Simulation summary

r2SCAN+rVV10 predicts that the etch step (*Si)(*SiH)SiF2 + F2(g) → (*Si)SiF3 + *SiHF (F2 breaking the Si-Si chain bond; once the site has reacted with 1 HF) on H-terminated Si(110) (one H per surface Si atom) (1.25 nm² cell) (remark: not checked against measurements; the molecule's second half may instead land elsewhere or escape) has a reaction energy from separated reactants to product of -7.61 eV.

optB88-vdW//rev-vdW-DF2 gives the reaction H2* → 2 H* on Si-terminated tetragonal WSi2(112) precovered with 9.6 N per nm² (1.24 nm² cell) (remark: not checked against measurements; the surface itself rearranges; the layer rearranges into a lower form than its reference; the layer has a lower arrangement that the search missed; may include a further rebuilding of the surface) a ΔE of reaction with adsorbates at infinite separation of -2.98 eV.

r2SCAN+rVV10 predicts that the etch step *WO2F + *F → WO2F2(g) (the W is an adatom, and takes F from the terrace) on F-covered W(110) (0.9 F atoms per nm² on the terrace) (1.13 nm² cell) (remark: not checked against measurements) has a ΔE_rxn (to adsorbed products) of -0.02 eV and a desorption energy (E_des) of the gas-phase product of 4.39 eV.

r2SCAN+rVV10//rev-vdW-DF2 gives the reaction Al(acac)(CH3)2* → Al(acac)(CH3)* + CH3* on Al/Cu-terminated θ-CuAl2(101) (acac: acetylacetonate) (remark: this method puts whole depositions too far uphill) a ΔE of reaction with adsorbates at infinite separation of -0.62 eV.

rev-vdW-DF2 gives SiH4* + Br* → SiH3* + HBr* on Mo(321) (6.3 Br/nm² precoverage) (1.11 nm² cell) (remark: not checked against measurements; the layer rearranges into a higher form than its reference, and a lower one may exist; an adsorbed state may be short-lived; it may split as it lands) a ΔE of reaction with adsorbates at infinite separation of 0.62 eV.

r2SCAN+rVV10//rev-vdW-DF2 gives the reaction H2* + F* → HF* + H* on Al/Ru-terminated RuAl(110) (remark: not checked against measurements; the slab's lower magnetic state isn't used) a ΔE of reaction with adsorbates at infinite separation of 0.71 eV.

r2SCAN+rVV10 predicts that the etch step (*O)SiF3 + F2(g) → *OF + SiF4(g) (F2 breaking the last Si-O back bond; once the site has reacted with 1 HF) on (0001) face of alpha-quartz SiO2 bearing 9.7 geminal silanols per square nanometer (1.44 nm² cell) (remark: not checked against measurements) has a reaction energy from separated reactants to separated products of -0.89 eV.

r2SCAN+rVV10//rev-vdW-DF2 predicts that the dissociation of adsorbed CH3N(CH3)CH2CH(O)N(CH3)CH3 into adsorbed CH3N(CH3)CH2CHN(CH3)CH3 and O on Co(0001) (remark: not checked against measurements) has a ΔE of reaction with adsorbates at infinite separation of -0.21 eV.

RPBE//r2SCAN+rVV10 predicts that the reaction Ga(CH3)2* → GaCH3* + CH3* (decomposition of an adsorbed fragment; the group's CH3 moves to a surface Al atom that is three or more bonds from its site, and its Ga atom bonds to a surface As atom that is two bonds from its site) at two bonded surface atoms (Al-CH3 and As-Ga(CH3)2) on AlAs (110) surface, otherwise clean (1.36 nm² cell) (remark: not checked against measurements) has an energy of reaction of 0.47 eV and a reaction energy to the product, at the best site found of -0.03 eV.

RPBE//rev-vdW-DF2 predicts that the reaction HBr* → Br* + H* on Si/Ti-terminated C54-TiSi2(131) (axes a < b < c) (remark: not checked against measurements) has a ΔE of reaction with adsorbates at infinite separation of -1.57 eV.

rev-vdW-DF2 predicts that the reaction Mo((CH3)3CN)2(N(CH3)2)2* → Mo((CH3)3CN)2(CH3NCH2)(N(CH3)2)* + H* on Si-terminated Mo3Si(110) (remark: this method puts whole depositions too far uphill) has a ΔE of reaction with adsorbates at infinite separation of 0.41 eV.

optB88-vdW//rev-vdW-DF2 gives the reaction Hf(NH)I* → HfI* + NH* on Hf/N-terminated HfN(100) (remark: this method puts whole depositions too far uphill) a ΔE of reaction with adsorbates at infinite separation of 2.28 eV.

r2SCAN+rVV10//rev-vdW-DF2 gives SiBr2_ad → SiBr_ad + Br_ad on the (010) facet of ScSi terminated by both Sc and Si (axis lengths c < a < b) (remark: not checked against measurements; an adsorbate has partly split) a ΔE of reaction with adsorbates at infinite separation of -1.47 eV.

optB88-vdW//rev-vdW-DF2 gives the surface reaction Si2H6_ad → SiH3SiH2_ad + H_ad on Si-terminated MoSi2(112) (tetragonal phase) in the presence of 4.8 coadsorbed Cl per nm² (1.24 nm² cell) (remark: not checked against measurements; the surface itself rearranges; the layer rearranges into a higher form than its reference, and a lower one may exist) a ΔE of reaction with adsorbates at infinite separation of -0.32 eV.

optB88-vdW//rev-vdW-DF2 predicts that H stripping from AlH(N(CH3)3)* to Al(N(CH3)3)* + H* on NiAl(100) terminated by Al (remark: this method puts whole depositions too far uphill) has a ΔE of reaction with adsorbates at infinite separation of -0.40 eV.

HSE06-D3(BJ)//r2SCAN+rVV10 predicts that the etch step (*N)SiF3 + HCl(g) → *NH + SiClF3(g) (HCl breaking the last Si-N back bond; once the site has reacted with 2 HF; the site also has a dative bond to *NH2) on amorphous Si3N4 with 4.3 NH2 and 4.3 NH per nm² (at the Si that starts bonded to F at 1.61, F at 1.61, F at 1.63, N at 1.73 and N at 2.15 Å, whose 1.73 Å bond breaks, 1.16 nm² cell) (remark: not checked against measurements; its edge-sharing tetrahedra may be unusually reactive; one patch of a glass that a learned potential made; one site of one small amorphous model; the surface is metastable, as it has a lower form) has a reaction energy from separated reactants to separated products of 0.14 eV.